DFT results

[DFT (r2SCAN)] BaMg2Rh [Cmcm]: Drude plasma energy ħΩ_p = 3.55 eV, Fermi-surface rms average of vF = 4.64 ×10⁵ m/s, λ × ρ0 = 19.6 ×10⁻¹⁶ Ω m², minimum plasma energy ħω_p = 2.97 eV, largest principal value of ωp = 3.95 eV, ρλ along the most favorable axis = 17.2 ×10⁻¹⁶ Ω m²
[DFT (r2SCAN)] RbSb2(C2O4)F5 [P212121]: mean Rb Bader volume = 25.7 Å^3, mean Sb Bader volume = 19.3 Å^3, mean C Bader volume = 4.6 Å^3, mean O Bader volume = 16.1 Å^3, mean F Bader volume = 16.3 Å^3
[DFT (r2SCAN)] Mg2CoN2 [C2/m]: nearest-neighbour Co–N distance = 1.80 Å, nearest-neighbour Mg–N distance = 2.10 Å
[DFT (r2SCAN)] Mg11Pd4Pt9 [Cmmm]: calculated bandgap energy = 0.00 eV
[DFT (r2SCAN)] LiSr3As2H [Pnma]: modulus of rigidity = 32.2 GPa, modulus of elasticity in tension = 76.9 GPa, ν = 0.19, calculated density = 4.11 g/cc, modulus of hydrostatic compression = 41.3 GPa, Ranganathan–Ostoja-Starzewski anisotropy index = 0.09
[DFT (r2SCAN)] BaSrHfZrO6 [F-43m]: average QTAIM charge of Ba = 1.57 e, average QTAIM charge of Sr = 1.65 e, average QTAIM charge of Hf = 2.68 e, average QTAIM charge of Zr = 2.65 e, average QTAIM charge of O = -1.43 e
[DFT (r2SCAN)] Sr4CaAl9 [R-3m]: ħω_p (intraband, unscreened) = 3.23 eV, smallest principal value of unscreened ħω_p = 1.69 eV, lowest plasmon excitation energy = 12.17 eV, solar absorptivity of the opaque material = 41 %, visible transmittance T_vis at a film thickness of 10 nm = 20 %, spectral width of the indefinite-permittivity range = 0.06 eV
[r²SCAN+rVV10] Ba2IrCuN [P4/mmm]: DOS at the Fermi level = 0.37 per eV per atom
[DFT (r2SCAN)] Ta2FePtSn2 [I-42d]: V/N = 18.8 Å³/atom
[DFT (r2SCAN)] Sr2PtZn2 [C2/m]: Sr 4d partial density of states at the Fermi level per eV per Sr atom = 0.73, Pt 5d partial density of states at the Fermi level per eV per Pt atom = 0.17, Zn 3d partial density of states at the Fermi level per eV per Zn atom = 0.007
[DFT (r2SCAN)] Pt6AuAl [P4/mmm]: Pt 5d partial density of states at the Fermi level per eV per Pt atom = 1.08, Au 5d partial density of states at the Fermi level per eV per Au atom = 0.33, Al 3p partial density of states at the Fermi level per eV per Al atom = 0.13
[DFT (r2SCAN)] KHoBeF6 [P21/m]: mh* along b = 6.4 m₀, hole effective mass at 33 degrees from the crystallographic a direction = 7.5 m₀, hole effective mass at 33° from the normal to the ab plane = 20 m₀
[DFT (r2SCAN)] ScFeGe2 [Pbam]: mean Sc Bader volume = 11.0 Å^3, mean Fe Bader volume = 12.8 Å^3, mean Ge Bader volume = 19.5 Å^3
[r²SCAN+rVV10] CsHg2Br5 [P21/m]: formation energy per atom = -0.95 eV atom⁻¹
[DFT (r2SCAN)] MgNi2-type ThMg2: Th 6d partial density of states at the Fermi level per eV per Th atom = 1.41, Th 5f partial density of states at the Fermi level per eV per Th atom = 0.26
[DFT (r2SCAN)] Mg5PdIn6 [Immm]: mean Mg Bader volume = 7.6 Å^3, mean Pd Bader volume = 24.9 Å^3, mean In Bader volume = 32.6 Å^3